## defect pyrochlore phase of SrTiO3, stress-free
HSE06 on r2SCAN+rVV10 geometries results
remark: not checked against measurements; the defect-pyrochlore cell's phonons weren't tested
E − E_perovskite: 1896.7 meV per formula unit